According to HSE06 ΔSCF on r²SCAN geometries, an In atom (neighbours O at 2.12, 2.17, 2.18 and 2.29 Å; H at 1.82 Å; nearest metal Zn at 2.99 Å; 1.82 Å from the defect) at an O vacancy holding two H (charge 0; as two H on metals; the missing O was bonded to 3 In and 1 Zn; nearest metals In at 2.0 Å, Zn at 2.3 Å, In at 2.5 Å, In at 2.5 Å and Zn at 2.6 Å) in amorphous In-Ga-Zn oxide (In:Ga:Zn = 2:1:3) (remark: not checked against measurements; a learned potential made the glass) has an In 3d binding energy relative to the average for indium in the defect-free film of 0.00 eV. At the r²SCAN ΔSCF level, an In atom (with a share of the trapped electrons; neighbours O at 2.22, 2.25, 2.29 and 2.44 Å; nearest metal Ga at 2.60 Å; 2.46 Å from the defect) at an O vacancy holding one H (charge -1; as H on metal; the missing O was bonded to 4 In; nearest metals In at 2.2 Å, In at 2.3 Å, In at 2.5 Å, In at 2.6 Å and Ga at 3.5 Å) in amorphous In-Ga-Zn oxide (In:Ga:Zn = 3:1:1) (remark: not checked against measurements; a learned potential made the glass; it may ionize in a larger cell; metals trap two of the electrons, and in HSE06 such forms are almost never as stable as charge +1; without the cell's charged background, about 0.2 eV higher per unit of positive charge) shows an In 3d binding energy relative to the average for indium in the defect-free film of -0.16 eV. At the r²SCAN ΔSCF level, an In atom (neighbours O at 2.06, 2.10, 2.16, 2.16 and 2.31 Å; nearest metal In at 3.13 Å; 2.87 Å from the defect) at interstitial H (charge +1; as a hydroxyl; nearest metals In at 2.6 Å, In at 2.7 Å, In at 2.8 Å, In at 2.9 Å and In at 2.9 Å) in amorphous In₂O₃ (remark: not checked against measurements; a learned potential made the glass; without the cell's charged background, about 0.2 eV higher per unit of positive charge) shows an In 3d binding energy relative to the average for indium in the defect-free film of 0.25 eV. At the LAK ΔSCF on r²SCAN geometries level, an In atom (neighbours O at 2.10, 2.15, 2.15, 2.17, 2.36 and 2.36 Å; nearest metal Ga at 3.00 Å) in amorphous multicomponent oxide with In, Ga and Zn cations in a mole ratio of 3:2:1 (melt-quench model no. 8, without defects) (remark: not checked against measurements; a learned potential made the glass) shows an In 3d binding energy relative to the average for indium in the defect-free film of 0.13 eV. At the r²SCAN ΔSCF level, the nearest metal to an H on metal at an O vacancy holding two H (charge +2) in amorphous multicomponent oxide with In, Ga and Zn cations in a mole ratio of 4:1:1 (remark: not checked against measurements; a learned potential made the glass; without the cell's charged background, about 0.2 eV higher per unit of positive charge; some sites aren't minima in HSE06; some sites include a lasting rearrangement of the glass) shows an In 3d binding energy minus its mean value in the defect-free film (averaged over 6 In sites) of 0.21 eV, an In 3d XPS binding-energy shift from the element's average in the defect-free film (lowest of 6 sites occupied by In) of -0.02 eV, an In 3d BE shift vs. the defect-free film's In mean (highest of 6 sites occupied by In) of 0.45 eV, a chemical shift of the In 3d binding energy with respect to its average in the defect-free film, averaged over the 3 In atoms bound to 4 O and 1 H of 0.30 eV and a chemical shift of the In 3d binding energy with respect to its average in the defect-free film, averaged over the 3 In atoms bound to 5 O and 1 H of 0.13 eV. At the LAK ΔSCF on r²SCAN geometries level, the nearest metal to an H on metal at an O vacancy holding one H (charge +1) in a-InGaO (In:Ga = 3:1) (remark: not checked against measurements; a learned potential made the glass; without the cell's charged background, about 0.2 eV higher per unit of positive charge; some sites include a lasting rearrangement of the glass) shows an In 3d binding energy minus its mean value in the defect-free film (averaged over 14 In sites) of 0.15 eV, an In 3d XPS binding-energy shift from the element's average in the defect-free film (lowest of 14 sites occupied by In) of -0.16 eV, an In 3d BE shift vs. the defect-free film's In mean (highest of 14 sites occupied by In) of 0.42 eV, a chemical shift of the In 3d binding energy with respect to its average in the defect-free film, averaged over the 3 In atoms bound to 4 O and 1 H of 0.24 eV and a chemical shift of the In 3d binding energy with respect to its average in the defect-free film, averaged over the 10 In atoms bound to 5 O and 1 H of 0.10 eV.